DFT results

rhombohedral Cm6TeO12 [R-3] by r2SCAN => elastic constant C11 223 GPa, elastic constant C12 110 GPa, elastic constant C13 89.0 GPa, elastic constant C33 227 GPa, elastic constant C44 62.8 GPa, elastic constant C14 -2.2 GPa
Ti3Ni2Pd2As4 [Pm] by r2SCAN => elastic constant C11 193 GPa, elastic constant C12 105 GPa, elastic constant C13 97.7 GPa, elastic constant C22 217 GPa, elastic constant C23 120 GPa, elastic constant C33 258 GPa
orthorhombic LaFeRu [Imma] by r2SCAN => elastic constant C11 147 GPa, elastic constant C12 80.3 GPa, elastic constant C13 115 GPa, elastic constant C22 173 GPa, elastic constant C23 88.7 GPa, elastic constant C33 138 GPa
monoclinic SrGeSe2 [C2/c] by r2SCAN+rVV10 => elastic constant C46 1.0 GPa
Zr2Ni7 [C2/m] by r2SCAN => elastic constant C11 327 GPa, elastic constant C12 153 GPa, elastic constant C13 117 GPa, elastic constant C22 318 GPa, elastic constant C23 124 GPa, elastic constant C33 344 GPa
K3TlCl6 [P21/c] by r2SCAN+rVV10 => elastic constant C46 -2.0 GPa
Ca2LaY [P4mm] by r2SCAN => elastic constant C11 50.6 GPa, elastic constant C12 1.0 GPa, elastic constant C13 18.4 GPa, elastic constant C33 33.5 GPa, elastic constant C44 20.3 GPa, elastic constant C66 7.8 GPa
NbRh5 [Cmmm] by r2SCAN => elastic constant C11 411 GPa, elastic constant C12 206 GPa, elastic constant C13 200 GPa, elastic constant C22 412 GPa, elastic constant C23 190 GPa, elastic constant C33 413 GPa
monoclinic C12H14N4O4Zn [C2/c] by r2SCAN+rVV10 => elastic constant C46 -0.4 GPa
Fe2Co5 [P-1] by r2SCAN => elastic constant C44 123 GPa, elastic constant C55 96.5 GPa, elastic constant C66 96.6 GPa, elastic constant C14 2.0 GPa, elastic constant C15 0.0 GPa, elastic constant C16 -0.9 GPa
monoclinic C4H14CdCl2N2O5S [P2_1] by r2SCAN+rVV10 => elastic constant C44 7.4 GPa, elastic constant C55 18.2 GPa, elastic constant C66 9.8 GPa, elastic constant C15 1.4 GPa, elastic constant C25 -0.4 GPa, elastic constant C35 8.7 GPa
rhombohedral In3TeSe3 [R-3] by r2SCAN+rVV10 => elastic constant C11 73.0 GPa, elastic constant C12 27.4 GPa, elastic constant C13 16.7 GPa, elastic constant C33 39.0 GPa, elastic constant C44 9.8 GPa, elastic constant C14 -0.2 GPa
triclinic Ba3Te4O11 [P-1] by r2SCAN => elastic constant C11 55.5 GPa, elastic constant C12 25.8 GPa, elastic constant C13 23.4 GPa, elastic constant C22 54.0 GPa, elastic constant C23 11.5 GPa, elastic constant C33 75.7 GPa
monoclinic Cs2NaCo(CN)6 [P2_1/c] by r2SCAN => elastic constant C44 7.3 GPa, elastic constant C55 6.0 GPa, elastic constant C66 13.0 GPa, elastic constant C15 -0.3 GPa, elastic constant C25 -0.1 GPa, elastic constant C35 0.2 GPa
monoclinic Nb7As4 [C2/m] by r2SCAN => elastic constant C46 16.9 GPa
rhombohedral LiSr3AuO6 [R-3c] by r2SCAN => elastic constant C11 189 GPa, elastic constant C12 75.3 GPa, elastic constant C13 52.9 GPa, elastic constant C33 179 GPa, elastic constant C44 48.5 GPa, elastic constant C14 -2.7 GPa
tetragonal Y2NiPt3Ge4 [P-4m2] by r2SCAN => elastic constant C11 175 GPa, elastic constant C12 101 GPa, elastic constant C13 140 GPa, elastic constant C33 173 GPa, elastic constant C44 43.1 GPa, elastic constant C66 25.6 GPa
monoclinic Sr4BiO7 [P2_1] by r2SCAN => elastic constant C11 165 GPa, elastic constant C12 49.7 GPa, elastic constant C13 80.0 GPa, elastic constant C22 118 GPa, elastic constant C23 56.9 GPa, elastic constant C33 143 GPa
triclinic ScCrV2O6 [P1] by r2SCAN+U => elastic constant C44 108 GPa, elastic constant C55 90.4 GPa, elastic constant C66 91.6 GPa, elastic constant C14 3.0 GPa, elastic constant C15 7.9 GPa, elastic constant C16 -13.0 GPa
cubic Ba2MgTaO6 [Fm-3m] by r2SCAN => elastic constant C11 206 GPa, elastic constant C12 88.0 GPa, elastic constant C44 73.9 GPa
triclinic MnGa2Se3S [P1] by r2SCAN => elastic constant C24 2.4 GPa, elastic constant C25 0.1 GPa, elastic constant C26 0.1 GPa, elastic constant C34 2.5 GPa, elastic constant C35 -2.6 GPa, elastic constant C36 0.4 GPa
SrPb(OH)2Br2 [Cm] by r2SCAN => elastic constant C46 -0.1 GPa
ZnZrTe2 [Amm2] by r2SCAN => elastic constant C11 118 GPa, elastic constant C12 47.5 GPa, elastic constant C13 54.1 GPa, elastic constant C22 130 GPa, elastic constant C23 48.4 GPa, elastic constant C33 53.2 GPa
monoclinic Ba2GaBiP [P2_1/m] by r2SCAN+rVV10 => elastic constant C11 47.3 GPa, elastic constant C12 12.4 GPa, elastic constant C13 20.3 GPa, elastic constant C22 36.2 GPa, elastic constant C23 26.2 GPa, elastic constant C33 55.4 GPa